HSE06 predicts that a Zr_{Pb} center in galena (lead sulfide) [No. 225] has a nearest-neighbour Zr–S distance, charge state +2 of 2.59 angstrom and a Zr off-site displacement, q = +2 of 0.00 angstrom.